Calculated properties

We ran DFT-r2SCAN on barium-doped HfO2 in the polar Pca2_1 phase, Ba on 3.12% of cation sites with compensating V_O on 1.56% of O sites ((111) film, in-plane biaxial strain +3%, a single quasi-random Hf31BaO63 configuration) (remark: not checked against measurements) and found that its average low-frequency dielectric constant at constant strain is 27.9, its static dielectric constant perpendicular to the film plane at constant strain is 25.8, its mean optical dielectric constant is 4.63, its ε11^S (static, a = long axis) is 21.0, its constant-strain static dielectric constant, b-axis component is 29.4 and its clamped static relative permittivity along the polar axis c is 33.4.
When monoclinic (P21/c) ZrO2 with Si on 6.25% of the cation sites and Sn on 6.25% of the cation sites (stress-free, one quasi-random Zr28Si2Sn2O64 cell) is calculated with r2SCAN+rVV10 (remark: the monoclinic phase is strongly distorted; a more distorted form of the stress-free monoclinic phase is lower), the average low-frequency dielectric constant at constant strain is 19.1, the lowest eigenvalue of the clamped static dielectric tensor is 15.9, the second-largest principal static permittivity at constant strain is 19.3 and the highest principal static k value at fixed strain is 22.2.
We ran DFT-PBEsol on monoclinic (P21/c) ZrO2 with Gd on 6.25% of the cation sites and compensating vacancies on 1.56% of the O sites (clamped to the polar phase's (111) plane at +2% biaxial strain, in its own lowest orientation, one quasi-random Zr30Gd2O63 cell) (remark: not checked against measurements) and found that its average low-frequency dielectric constant at constant strain is 21.8, its clamped static out-of-plane κ for a long axis about 55° and a 2-fold axis about 55° to the film normal, the normal lying in the obtuse angle is 22.3, its mean optical dielectric constant is 5.38, its lowest eigenvalue of the clamped static dielectric tensor is 18.5, its second-largest principal static permittivity at constant strain is 23.1 and its highest principal static k value at fixed strain is 23.7.
When the Ruddlesden-Popper phase Sr3Ti2O7 with 2 La-for-Sr and 2 Al-for-Ti substitutions per 2 formula units (lowest arrangement found, stress-free, space group P21/m, the ideal Ruddlesden-Popper cell's axes a ≤ b, single domain at 0 K and fixed strain) is calculated with DFT-PBEsol (remark: the same calculation in r2SCAN+rVV10 missed its lab check; its symmetry isn't settled), the average static dielectric constant is 30.2, the a-axis static dielectric constant is 35.3, the b-axis static dielectric constant is 35.3 and the c-axis static κ is 19.9.
We ran DFT (LDA) on Pca21-phase HfO2 doped with 6.25% Al and 6.25% Sc (cation-site basis) and containing 3.12% compensating O vacancies (O-site basis) (zero pressure, one Hf28Al2Sc2O62 SQS) (remark: the polar phase is strongly distorted) and found that its average low-frequency dielectric constant at constant strain is 26.9, its ε11^S (static, a = long axis) is 19.8, its constant-strain static dielectric constant, b-axis component is 26.0 and its clamped static relative permittivity along the polar axis c is 34.9.
When Si- and Ti-codoped o-HfO2 (Pca2₁), Si at 3.12% and Ti at 3.12% of the cation sublattice (zero pressure, one Hf30SiTiO64 SQS) is calculated with DFT-r2SCAN, the average low-frequency dielectric constant at constant strain is 24.2, the ε11^S (static, a = long axis) is 19.9, the constant-strain static dielectric constant, b-axis component is 26.5 and the clamped static relative permittivity along the polar axis c is 26.1.
We ran r2SCAN+rVV10 with PBEsol's Born charges and ε∞ on rutile-structured TiO2 with Ti-site co-substitution of 1 La and 1 V per 8-f.u. supercell (most stable configuration found, fully relaxed cell, P1 symmetry, parent rutile axes a ≤ b, monodomain response at 0 K and fixed strain) (remark: this method missed its lab check; the rutile cell is partly reconstructed; the cell is polar, so this may be a frozen ferroelectric's response; undoped rutile TiO2 comes out much too soft) and found that its average static dielectric constant is 34.7, its a-axis static dielectric constant is 33.3, its b-axis static dielectric constant is 34.3 and its c-axis static κ is 36.4.
When HfO2 with the monoclinic P21/c structure, Lu acceptors on 12.5% of the cation sublattice, O-site vacancies (3.12%) providing charge compensation (zero pressure, one Hf28Lu4O62 SQS) is calculated with DFT-r2SCAN, the average low-frequency dielectric constant at constant strain is 16.8, the lowest eigenvalue of the clamped static dielectric tensor is 14.4, the second-largest principal static permittivity at constant strain is 17.3 and the highest principal static k value at fixed strain is 18.8.
We ran r2SCAN+rVV10 on polar orthorhombic (Pca21) ZrO2 with Ti on 6.25% of the cation sites ((001) film at +1% biaxial strain, one quasi-random Zr30Ti2O64 cell) (remark: not checked against measurements) and found that its average low-frequency dielectric constant at constant strain is 28.4, its static dielectric constant perpendicular to the film plane at constant strain is 31.0, its mean optical dielectric constant is 5.14, its ε11^S (static, a = long axis) is 22.9, its constant-strain static dielectric constant, b-axis component is 31.2 and its clamped static relative permittivity along the polar axis c is 31.0.
When a superlattice built from repeated rutile TiO2/HfO2 (001) bilayers (2/2 cation-layer stacking, stress-free I-4 structure, ideal rutile axes, a ≤ b, monodomain, clamped-cell response at 0 K) is calculated with r2SCAN+rVV10 with PBEsol's Born charges and ε∞ (remark: this method missed its lab check; functionals give different space groups; undoped rutile TiO2 comes out much too soft), the average static dielectric constant is 101, the ε⊥(ω = 0) normal to the layers is 53.9, the a-axis static dielectric constant is 124, the b-axis static dielectric constant is 124 and the c-axis static κ is 53.9.
We ran DFT (LDA) on tetragonal (P42/nmc) HfO2 with Ce on 6.25% of the cation sites (stress-free, one quasi-random Hf30Ce2O64 cell) (remark: the same calculation in r2SCAN+rVV10 missed its lab check; functionals disagree widely) and found that its average low-frequency dielectric constant at constant strain is 50.7, its lowest eigenvalue of the clamped static dielectric tensor is 20.0, its second-largest principal static permittivity at constant strain is 62.3 and its highest principal static k value at fixed strain is 69.9.
When monoclinic HfO2, space group P21/c, with Si substituted on 3.12% of the cation sublattice (zero pressure, one Hf31SiO64 SQS) is calculated with DFT-r2SCAN, the average low-frequency dielectric constant at constant strain is 17.4, the lowest eigenvalue of the clamped static dielectric tensor is 14.6, the second-largest principal static permittivity at constant strain is 17.8 and the highest principal static k value at fixed strain is 19.9.
We ran DFT-PBEsol on Y-doped tetragonal ZrO2 (P42/nmc, 6.25% cation substitution, 1.56% of O sites vacant for charge compensation) with dopants sequentially filling adjacent cation planes perpendicular to the b axis of the polar phase (Zr30Y2O63 periodic cell, no epitaxial constraint, relaxed lattice) (remark: the same calculation in r2SCAN+rVV10 missed its lab check) and found that its average low-frequency dielectric constant at constant strain is 45.3, its lowest eigenvalue of the clamped static dielectric tensor is 22.3, its second-largest principal static permittivity at constant strain is 56.0 and its highest principal static k value at fixed strain is 57.5.
When monoclinic ZrO2 (P21/c), 12.5% Si on cation sites, with adjacent dopant planes stacked along the polar phase's c axis (Zr28Si4O64 periodic cell, no epitaxial constraint, relaxed lattice) is calculated with DFT (LDA) (remark: the monoclinic phase is strongly distorted), the average low-frequency dielectric constant at constant strain is 19.7, the lowest eigenvalue of the clamped static dielectric tensor is 16.8, the second-largest principal static permittivity at constant strain is 19.1 and the highest principal static k value at fixed strain is 23.4.
We ran r2SCAN+rVV10 on HfO2 with the monoclinic P21/c structure, Y acceptors on 6.25% of the cation sublattice, O-site vacancies (1.56%) providing charge compensation (epitaxial constraint: polar phase (001), biaxial strain +2%, orientation of lowest energy for this phase, 1 SQS, Hf30Y2O63) (remark: not checked against measurements) and found that its average low-frequency dielectric constant at constant strain is 17.1, its out-of-plane static dielectric constant at constant strain, long and twofold axes lying in the film plane is 19.3, its mean optical dielectric constant is 4.50, its lowest eigenvalue of the clamped static dielectric tensor is 14.5, its second-largest principal static permittivity at constant strain is 17.4 and its highest principal static k value at fixed strain is 19.4.
When perovskite SrTiO3:Ba (1 Ba_Sr per 4 f.u.) ((110) film at 0% biaxial strain, space group Pm, pseudocubic axes a ≤ b, single domain at 0 K and fixed strain) is calculated with DFT (LDA) (remark: the same calculation in r2SCAN+rVV10 missed its lab check; functionals disagree over twofold along one direction; for one orientation of the dopants; the cell is polar, so this may be a frozen ferroelectric's response; its symmetry isn't settled; omits the quantum motion that keeps real SrTiO3 non-polar), the average static dielectric constant is 419, the out-of-plane static dielectric constant is 296, the a-axis static dielectric constant is 382, the b-axis static dielectric constant is 382 and the c-axis static κ is 493.